First-principles data

formula & space group & theory & remark & result \\
\hline
ScK$_3$Sb$_2$ & Ibam & r2SCAN+rVV10 shifted to the HSE06 gap & - & calculated offset of the absorption onset above the band gap 0.34 eV; direct optical absorption onset E$_{onset}$ at 10 μm⁻¹ 2.24 eV; ideal PCE at 0.5 μm absorber thickness (direct transitions only) 19.9 % \\
ZnSrSbF & P4/nmm & r2SCAN shifted to the HSE06 gap & - & calculated offset of the absorption onset above the band gap 2.07 eV; direct optical absorption onset E$_{onset}$ at 10 μm⁻¹ 2.81 eV; coefficient of direct absorption for 589 nm light 0.22 per μm; ideal PCE at 0.5 μm absorber thickness (direct transitions only) 1.9 % \\
Tl$_2$RaPo$_2$ & R$\bar{3}$m & r2SCAN+rVV10 shifted to the HSE06 gap & - & calculated offset of the absorption onset above the band gap 0.33 eV; direct optical absorption onset E$_{onset}$ at 10 μm⁻¹ 2.29 eV; coefficient of direct absorption for 589 nm light 3.1 per μm; ideal PCE at 0.5 μm absorber thickness (direct transitions only) 17.9 % \\
Bi$_2$RhCoZr$_2$ & Pm & r2SCAN shifted to the HSE06 gap & - & calculated offset of the absorption onset above the band gap 0.70 eV; direct optical absorption onset E$_{onset}$ at 10 μm⁻¹ 1.95 eV; coefficient of direct absorption for 589 nm light 16 per μm; ideal PCE at 0.5 μm absorber thickness (direct transitions only) 15.4 % \\
WFeSr$_2$O$_6$ & P$\bar{1}$ & r2SCAN+U shifted to the HSE06 gap & - & calculated offset of the absorption onset above the band gap 0.15 eV; direct optical absorption onset E$_{onset}$ at 10 μm⁻¹ 2.37 eV; coefficient of direct absorption for 589 nm light 0.00 per μm; ideal PCE at 0.5 μm absorber thickness (direct transitions only) 15.4 % \\
Li3Mn2USe6 & C2/m & r2SCAN shifted to the HSE06 gap & - & calculated offset of the absorption onset above the band gap 0.19 eV; direct optical absorption onset E$_{onset}$ at 10 μm⁻¹ 1.61 eV; coefficient of direct absorption for 589 nm light 21 per μm; ideal PCE at 0.5 μm absorber thickness (direct transitions only) 28.5 % \\
CaOsF6 & R-3 & r2SCAN shifted to the HSE06 gap & - & calculated offset of the absorption onset above the band gap 0.05 eV; direct optical absorption onset E$_{onset}$ at 10 μm⁻¹ 6.99 eV; coefficient of direct absorption for 589 nm light 0.00 per μm; ideal PCE at 0.5 μm absorber thickness (direct transitions only) 3.0 % \\
BiNdNa$_2$Te$_4$ & P2/m & r2SCAN+rVV10 shifted to the HSE06 gap & 4f levels left out & calculated offset of the absorption onset above the band gap 0.28 eV; direct optical absorption onset E$_{onset}$ at 10 μm⁻¹ 2.52 eV; coefficient of direct absorption for 589 nm light 0.74 per μm; ideal PCE at 0.5 μm absorber thickness (direct transitions only) 17.0 % \\
CuTl$_2$I$_3$ & Pnnm & r2SCAN+rVV10 shifted to the HSE06 gap & - & calculated offset of the absorption onset above the band gap 0.68 eV; direct optical absorption onset E$_{onset}$ at 10 μm⁻¹ 3.47 eV; coefficient of direct absorption for 589 nm light 0.00 per μm; ideal PCE at 0.5 μm absorber thickness (direct transitions only) 4.0 % \\
Hf$_2$NpNa$_3$N$_6$ & C2/m & r2SCAN shifted to the HSE06 gap & - & calculated offset of the absorption onset above the band gap 0.14 eV; direct optical absorption onset E$_{onset}$ at 10 μm⁻¹ 2.66 eV; coefficient of direct absorption for 589 nm light 0.79 per μm; ideal PCE at 0.5 μm absorber thickness (direct transitions only) 16.6 % \\
LiAgCeCl6 & P-31c & r2SCAN+rVV10 shifted to the HSE06 gap & - & calculated offset of the absorption onset above the band gap 0.16 eV; direct optical absorption onset E$_{onset}$ at 10 μm⁻¹ 2.43 eV; coefficient of direct absorption for 589 nm light 0.00 per μm; ideal PCE at 0.5 μm absorber thickness (direct transitions only) 14.8 % \\
Rh$_5$V$_4$As$_5$ & I$\bar{4}$ & r2SCAN shifted to the HSE06 gap & - & calculated offset of the absorption onset above the band gap 0.30 eV; direct optical absorption onset E$_{onset}$ at 10 μm⁻¹ 1.75 eV; coefficient of direct absorption for 589 nm light 33 per μm; ideal PCE at 0.5 μm absorber thickness (direct transitions only) 23.7 % \\
K$_4$O$_5$N$_2$ & Ccce & r2SCAN shifted to the HSE06 gap & - & calculated offset of the absorption onset above the band gap 0.02 eV; direct optical absorption onset E$_{onset}$ at 10 μm⁻¹ 6.36 eV; coefficient of direct absorption for 589 nm light 2.4 per μm; ideal PCE at 0.5 μm absorber thickness (direct transitions only) 23.9 % \\
Al1 Ba1 La1 Te4 & No. 11 & r2SCAN+rVV10 shifted to the HSE06 gap & - & calculated offset of the absorption onset above the band gap 1.09 eV; direct optical absorption onset E$_{onset}$ at 10 μm⁻¹ 2.78 eV; coefficient of direct absorption for 589 nm light 0.15 per μm; ideal PCE at 0.5 μm absorber thickness (direct transitions only) 8.4 % \\
IrSnCuS$_4$ & Imma & r2SCAN shifted to the HSE06 gap & - & calculated offset of the absorption onset above the band gap 0.37 eV; direct optical absorption onset E$_{onset}$ at 10 μm⁻¹ 2.44 eV; coefficient of direct absorption for 589 nm light 2.4 per μm; ideal PCE at 0.5 μm absorber thickness (direct transitions only) 19.4 % \\
Pb$_2$RaP$_2$ & R$\bar{3}$m & r2SCAN+rVV10 shifted to the HSE06 gap & - & calculated offset of the absorption onset above the band gap 0.50 eV; direct optical absorption onset E$_{onset}$ at 10 μm⁻¹ 1.62 eV; coefficient of direct absorption for 589 nm light 17 per μm; ideal PCE at 0.5 μm absorber thickness (direct transitions only) 7.9 % \\